DFT results

Calculations on the (010) facet of Rb2PdPtO4 (No. 38) (t_film = 4.9 Å) with SevenNet-l3i5 (machine-learned potential) yield a surface energy of 0.15 J/m2. With r2SCAN+D4, we obtain for the (110) surface of CsO (Cmce) (15.9 Å film) a surface energy of 0.28 J/m2. With EAM (force field), we obtain for the (100) surface of TiAgAl2 (I-4m2) (5.8 Å film) a surface energy of 1.05 J/m2. Calculations on the (110) facet of LiZrPtGa (No. 216) (t_film = 4.4 Å) with PET-OMAD-S+D3(BJ) (machine-learned potential) yield a surface energy of 2.25 J/m2. Calculations on the (100) surface of Ba2Sr2P2O (I4/mmm) (9.6 Å film) with sX-LDA (remark: doubtful: it includes the strain energy of another functional's geometry) yield a surface energy of 0.76 J/m2. With SevenNet-0 (machine-learned potential), we obtain for the (101) surface of BeAg2I4 (I-42m) (5.6 Å film) a surface energy of 0.04 J/m2. With HISS+SOC, we obtain for the (110) facet of Ta4NbW (No. 123) (t_film = 9.2 Å) (remark: doubtful: it includes the strain energy of another functional's geometry) a surface energy of 2.84 J/m2. Calculations on the (001) facet of AuSn3Sb (No. 14) (t_film = 12.0 Å) with WC (remark: doubtful: it includes the strain energy of another functional's geometry) yield a surface energy of 0.51 J/m2. With HSE12, we obtain for the (001) surface of PtNiZn3 (C2/c) (8.6 Å film) (remark: doubtful: it includes the strain energy of another functional's geometry) a surface energy of 1.32 J/m2. With PET-MAD-S 1.6 (machine-learned potential), we obtain for the (11-20) facet of SnGe4Se4Te (No. 160) (t_film = 4.0 Å) a surface energy of 0.22 J/m2. With r2SCAN, we obtain for the (10-11) surface of IrRh2In4 (R-3m) (7.7 Å film) a surface energy of 1.36 J/m2. With PBEsol, we obtain for the (100) facet of CoNi3 (No. 44) (t_film = 4.9 Å) a surface energy of 2.81 J/m2. With MS1, we obtain for the (110) facet of full-Heusler NbNi2Ga (t_film = 6.3 Å) (remark: doubtful: it includes the strain energy of another functional's geometry) a surface energy of 2.07 J/m2. Calculations on the (100) facet of paramontroseite vanadium dioxide (t_film = 18.5 Å) with SevenNet-0 (machine-learned potential) yield a surface energy of 0.56 J/m2. With LDA, we obtain for the (110) facet of Sc5Ag4Al (No. 123) (t_film = 9.6 Å) (remark: doubtful: it includes the strain energy of another functional's geometry) a surface energy of 1.42 J/m2. Calculations on the (11-20) facet of TiNbC (No. 160) (t_film = 6.2 Å) with HSE06 (remark: doubtful: it includes the strain energy of another functional's geometry) yield a surface energy of 3.19 J/m2. Calculations on the (100) facet of Cu2NiO3 (No. 59) (t_film = 3.9 Å) with PBEsol (remark: not the ground state; doubtful) yield a surface energy of 0.76 J/m2. With PET-MAD-S 1.6 (machine-learned potential), we obtain for the (100) facet of Mg2Sn5 (No. 127) (t_film = 5.2 Å) a surface energy of 0.47 J/m2. With HSE06, we obtain for the (11-20) surface of ZnAlPS (R3m) (5.7 Å film) a surface energy of 0.78 J/m2. With r2SCAN+D3(BJ)-ATM, we obtain for the (001) facet of K2VBr6 (No. 12) (t_film = 11.8 Å) a surface energy of 0.15 J/m2. With MACE-MPA-0 (machine-learned potential), we obtain for the (100) surface of YCu2Zn (Pnma) (6.8 Å film) a surface energy of 1.25 J/m2. With PBEsol, we obtain for the (100) facet of Pt5Al (No. 12) (t_film = 22.9 Å) a surface energy of 1.90 J/m2. With HSE06, we obtain for the (10-10) facet of Y3AgAl3Ge2 (No. 189) (t_film = 6.0 Å) (remark: doubtful: it includes the strain energy of another functional's geometry) a surface energy of 1.15 J/m2. With r2SCAN, we obtain for the (110) facet of LiPdH (No. 123) (t_film = 9.7 Å) a surface energy of 0.95 J/m2. With r2SCAN, we obtain for the (11-20) facet of VTlF2 (No. 166) (t_film = 9.8 Å) a surface energy of 0.65 J/m2. Calculations on the (010) surface of Ag2AsS3 (Imm2) (22.8 Å film) with PBEsol (remark: doubtful) yield a surface energy of 0.24 J/m2. With BEEF-vdW, we obtain for the (100) facet of MgCd2Hg2S5 (No. 44) (t_film = 8.2 Å) (remark: doubtful: it includes the strain energy of another functional's geometry) a surface energy of 0.37 J/m2. Calculations on the (110) surface of MgHN (Ama2) (3.5 Å film) with HSE06 yield a surface energy of 0.91 J/m2. Calculations on the (110) facet of Ta2WMo (No. 99) (t_film = 9.0 Å) with PET-OMAD-S (machine-learned potential) yield a surface energy of 2.98 J/m2. With PET-MAD-S 1.6 (machine-learned potential), we obtain for the (11-20) facet of VMo3Ga2C2 (No. 156) (t_film = 4.5 Å) a surface energy of 2.44 J/m2. With PBEsol, we obtain for the (010) facet of LaCoN3 (No. 12) (t_film = 8.0 Å) a surface energy of 0.82 J/m2. With PBEsol, we obtain for the (010) facet of Sc6IrCo5 (No. 65) (t_film = 6.6 Å) a surface energy of 1.98 J/m2.